Calculated properties

compound, system, method, remark, result
"amorphous mixed oxide of indium, gallium and zinc in the atomic proportions 2:1:1", "Zn atom (with a share of the trapped electrons; neighbours O at 1.94, 1.95 and 2.20 Å; nearest metal In at 2.61 Å; 4.12 Å from the defect) at interstitial H (charge -1; as a hydroxyl; nearest metals Ga at 2.4 Å, In at 2.5 Å, Ga at 2.7 Å, Zn at 2.7 Å and In at 2.7 Å)", LAK ΔSCF on r2SCAN geometries, "not checked against measurements; a learned potential made the glass; metals trap two of the electrons, and in HSE06 such forms are almost never as stable as charge +1; includes a lasting rearrangement of the glass; without the cell's charged background, about 0.2 eV higher per unit of positive charge", core-level Zn 2p binding-energy shift (relative to its element's mean in the defect-free film) 0.08 eV
amorphous InGaZn₄O₇ with an amorphous Al₂O₃ overlayer, Zn atom (bonded to 4 O at 1.91 to 2.15 Å; 2.1 Å from the defect's centre; 0.1 Å into the amorphous Al2O3 from the interface) at an O vacancy (charge +2; 1.0 Å into the amorphous InGaZn4O7 from the interface) in a stack, HSE06 ΔSCF, atoms' shifts narrowly missed their lab check; one small model of the interface; includes a wider rearrangement of the stack, core-level Zn 2p binding-energy shift (relative to the same atom without the defect) 1.09 eV
amorphous In-Zn oxide (In:Zn = 1:3), "Zn atom (neighbours O at 2.01, 2.06, 2.10 and 2.25 Å; H at 1.63 Å; nearest metal Zn at 3.14 Å; 1.63 Å from the defect) at an O vacancy with one H 2.1 Å away (charge -1; as H on metal; the missing O was bonded to 2 In and 2 Zn; the metals nearest to the vacant site are Zn at 1.7 Å, In at 2.0 Å, Zn at 2.3 Å, In at 2.6 Å and Zn at 2.6 Å)", r2SCAN ΔSCF, "not checked against measurements; a learned potential made the glass; it may ionize in a larger cell; metals trap two of the electrons, and in HSE06 such forms are almost never as stable as charge +1; without the cell's charged background, about 0.2 eV higher per unit of positive charge", core-level Zn 2p binding-energy shift (relative to its element's mean in the defect-free film) -0.20 eV
In-Zn-O in the amorphous phase (In:Zn at. ratio 1:1), "Zn atom (neighbours O at 1.91, 1.96 and 2.07 Å; H at 1.60 Å; nearest metal Zn at 2.82 Å; 1.6 Å from the defect) at an O vacancy with one H 2.3 Å away (charge -1; as H on metal; the missing O was bonded to 1 In and 3 Zn; the metals nearest to the vacant site are In at 1.5 Å, Zn at 1.7 Å, Zn at 1.9 Å, Zn at 2.4 Å and Zn at 3.4 Å)", HSE06 ΔSCF on r2SCAN geometries, "not checked against measurements; a learned potential made the glass; it may ionize in a larger cell; metals trap two of the electrons, and in HSE06 such forms are almost never as stable as charge +1; without the cell's charged background, about 0.2 eV higher per unit of positive charge", core-level Zn 2p binding-energy shift (relative to its element's mean in the defect-free film) -0.12 eV
amorphous In-Ga-Zn oxide (In:Ga:Zn = 5:1:3), "Zn atom (neighbours O at 1.95, 1.95, 1.97 and 2.09 Å; nearest metal In at 2.85 Å; 2.23 Å from the defect) at an O vacancy (charge +2; the missing O was bonded to 2 In and 2 Zn; nearest metals In at 2.1 Å, Zn at 2.2 Å, In at 2.6 Å, Zn at 2.8 Å and In at 3.4 Å)", LAK ΔSCF on r2SCAN geometries, "not checked against measurements; a learned potential made the glass; without the cell's charged background, about 0.2 eV higher per unit of positive charge", core-level Zn 2p binding-energy shift (relative to its element's mean in the defect-free film) 0.55 eV
Ga-Zn-O in the amorphous phase (Ga:Zn at. ratio 5:1), "Zn atom (neighbours O at 1.94, 1.99, 2.01, 2.04 and 2.41 Å; nearest metal Ga at 2.77 Å; 3.93 Å from the defect) at interstitial H (charge +1; as a hydroxyl; nearest metals Ga at 2.5 Å, Ga at 2.6 Å, Ga at 2.6 Å, Ga at 2.7 Å and Ga at 3.3 Å)", HSE06 ΔSCF on r2SCAN geometries, "not checked against measurements; a learned potential made the glass; includes a lasting rearrangement of the glass; without the cell's charged background, about 0.2 eV higher per unit of positive charge", core-level Zn 2p binding-energy shift (relative to its element's mean in the defect-free film) -0.48 eV
"amorphous mixed oxide of indium, gallium and zinc in the atomic proportions 1:3:2", "Zn atom (neighbours O at 1.93, 1.97, 2.04 and 2.16 Å; nearest metal Zn at 2.68 Å; 3.68 Å from the defect) at interstitial H (charge +1; as a hydroxyl; nearest metals Ga at 2.4 Å, In at 2.6 Å, Ga at 2.7 Å, Zn at 2.9 Å and Ga at 3.2 Å)", HSE06 ΔSCF on r2SCAN geometries, "not checked against measurements; a learned potential made the glass; without the cell's charged background, about 0.2 eV higher per unit of positive charge", core-level Zn 2p binding-energy shift (relative to its element's mean in the defect-free film) 0.21 eV
"amorphous mixed oxide of indium, gallium and zinc in the atomic proportions 1:2:1", "Zn atom (neighbours O at 1.97, 1.99 and 2.08 Å; H at 1.60 Å; nearest metal Zn at 2.88 Å; 1.6 Å from the defect) at an O vacancy holding one H (charge -1; as H on metal; the missing O was bonded to 1 In and 2 Zn; nearest metals Zn at 1.7 Å, Zn at 1.9 Å, In at 2.3 Å, Ga at 3.3 Å and Ga at 3.7 Å)", HSE06 ΔSCF on r2SCAN geometries, "not checked against measurements; a learned potential made the glass; metals trap two of the electrons, and in HSE06 such forms are almost never as stable as charge +1; without the cell's charged background, about 0.2 eV higher per unit of positive charge", core-level Zn 2p binding-energy shift (relative to its element's mean in the defect-free film) 0.37 eV
amorphous Ga-Zn oxide (Ga:Zn = 1:2), "Zn atom (neighbours O at 1.86, 1.99 and 2.07 Å; H at 1.67 Å; nearest metal Zn at 2.56 Å; 1.67 Å from the defect) at an O vacancy holding two H (charge 0; as two H on metals; the missing O was bonded to 1 Ga and 3 Zn; nearest metals Zn at 2.0 Å, Ga at 2.2 Å, Zn at 2.3 Å, Zn at 2.3 Å and Ga at 3.3 Å)", r2SCAN ΔSCF, not checked against measurements; a learned potential made the glass, core-level Zn 2p binding-energy shift (relative to its element's mean in the defect-free film) 0.44 eV
"amorphous mixed oxide of indium, gallium and zinc in the atomic proportions 1:1:2", "Zn atom (with a share of the trapped electrons; neighbours O at 1.96, 1.96 and 2.19 Å; nearest metal Ga at 2.51 Å; 1.58 Å from the defect) at an O vacancy holding one H (charge -1; as H on metal; the missing O was bonded to 1 Ga and 2 Zn; nearest metals Zn at 1.6 Å, Ga at 1.7 Å, Zn at 2.1 Å, Zn at 3.2 Å and Ga at 3.3 Å)", r2SCAN ΔSCF, "not checked against measurements; a learned potential made the glass; it may ionize in a larger cell; metals trap two of the electrons, and in HSE06 such forms are almost never as stable as charge +1; without the cell's charged background, about 0.2 eV higher per unit of positive charge", core-level Zn 2p binding-energy shift (relative to its element's mean in the defect-free film) -0.43 eV
a-InGaZnO₄, "Zn atom (neighbours O at 1.83, 1.86 and 1.91 Å; nearest metal Ga at 2.94 Å; 2.4 Å from the defect) at an O vacancy (charge +2; the missing O was bonded to 4 Zn; nearest metals Zn at 2.3 Å, Zn at 2.4 Å, Zn at 2.4 Å, Zn at 3.3 Å and Zn at 3.4 Å)", HSE06 ΔSCF on r2SCAN geometries, "not checked against measurements; a learned potential made the glass; without the cell's charged background, about 0.2 eV higher per unit of positive charge", core-level Zn 2p binding-energy shift (relative to its element's mean in the defect-free film) 0.47 eV
Ga-Zn-O in the amorphous phase (Ga:Zn at. ratio 1:5), "Zn atom (neighbours O at 1.94, 1.98 and 2.05 Å; H at 1.66 Å; nearest metal Zn at 2.84 Å; 1.66 Å from the defect) at an O vacancy holding two H (charge 0; as two H on metals; the missing O was bonded to 2 Ga and 1 Zn; nearest metals Ga at 1.8 Å, Zn at 2.0 Å, Ga at 2.8 Å, Zn at 3.2 Å and Zn at 3.3 Å)", r2SCAN ΔSCF, not checked against measurements; a learned potential made the glass; includes a lasting rearrangement of the glass, core-level Zn 2p binding-energy shift (relative to its element's mean in the defect-free film) 0.20 eV
"amorphous mixed oxide of indium, gallium and zinc in the atomic proportions 4:2:3", "Zn atom (neighbours O at 1.93, 2.03, 2.31 and 2.31 Å; H at 1.61 Å; nearest metal In at 3.16 Å; 1.61 Å from the defect) at an O vacancy with one H 3.5 Å away (charge -1; as H on metal; the missing O was bonded to 3 In and 1 Zn; the metals nearest to the vacant site are In at 1.9 Å, In at 2.2 Å, In at 2.2 Å, In at 2.4 Å and Zn at 2.9 Å)", HSE06 ΔSCF on r2SCAN geometries, "not checked against measurements; a learned potential made the glass; it may ionize in a larger cell; metals trap two of the electrons, and in HSE06 such forms are almost never as stable as charge +1; without the cell's charged background, about 0.2 eV higher per unit of positive charge", core-level Zn 2p binding-energy shift (relative to its element's mean in the defect-free film) -0.39 eV
"amorphous mixed oxide of indium, gallium and zinc in the atomic proportions 2:1:2", "Zn atom (neighbours O at 1.91, 1.97, 2.00 and 2.07 Å; nearest metal Zn at 2.92 Å; 2.37 Å from the defect) at interstitial H (charge +1; as a hydroxyl; nearest metals Zn at 2.4 Å, Zn at 2.4 Å, In at 2.5 Å, In at 2.6 Å and Ga at 2.7 Å)", HSE06 ΔSCF on r2SCAN geometries, "not checked against measurements; a learned potential made the glass; without the cell's charged background, about 0.2 eV higher per unit of positive charge", core-level Zn 2p binding-energy shift (relative to its element's mean in the defect-free film) 0.54 eV
In-Zn-O in the amorphous phase (In:Zn at. ratio 1:5), "Zn atom (neighbours O at 1.92, 1.95 and 1.98 Å; H at 1.76 Å; nearest metal Zn at 2.73 Å; 1.76 Å from the defect) at an O vacancy holding one H (charge +1; as H on metal; the missing O was bonded to 4 Zn; nearest metals Zn at 1.9 Å, Zn at 2.0 Å, Zn at 2.0 Å, Zn at 2.6 Å and In at 3.0 Å)", r2SCAN ΔSCF, "not checked against measurements; a learned potential made the glass; without the cell's charged background, about 0.2 eV higher per unit of positive charge", core-level Zn 2p binding-energy shift (relative to its element's mean in the defect-free film) 0.36 eV
amorphous In-Ga-Zn oxide (In:Ga:Zn = 2:3:1), "Zn atom (neighbours O at 1.89, 1.95, 1.98 and 2.30 Å; nearest metal Ga at 3.00 Å), defect-free, quenched sample 5", r2SCAN ΔSCF, not checked against measurements; a learned potential made the glass, core-level Zn 2p binding-energy shift (relative to its element's mean in the defect-free film) -0.10 eV